Relaxed structures from a DFT study of the gas-phase abstraction Al(CH3CH(CH3)O)(CH3)2 + F → Al(CH3CH(CH3)O)(CH2)(CH3) + HF

They can include metastable forms and fragments. Learned potentials proposed many of the starting structures.

The reactants' complex (1 Al, 5 C, 1 F, 13 H and 1 O atoms, doublet), relaxed in ωB97X-D3(BJ):
21
pbc="F F F"
Al -0.031 0.751 0.922
C -1.064 1.931 2.073
H -2.119 1.62 2.131
H -1.043 2.953 1.656
H -0.654 1.98 3.094
C -0.385 -1.219 2.232
H -0.065 -0.834 3.204
H 0.327 -1.807 1.645
H -1.453 -1.356 2.046
C 0.606 -1.642 -1.405
H -0.061 -2.369 -0.915
H 1.464 -1.441 -0.741
H 0.991 -2.102 -2.329
C -0.145 -0.347 -1.707
H -0.984 -0.582 -2.388
C 0.753 0.686 -2.383
H 0.188 1.611 -2.58
H 1.611 0.929 -1.735
H 1.142 0.308 -3.342
O -0.715 0.189 -0.528
F 1.638 0.739 1.051
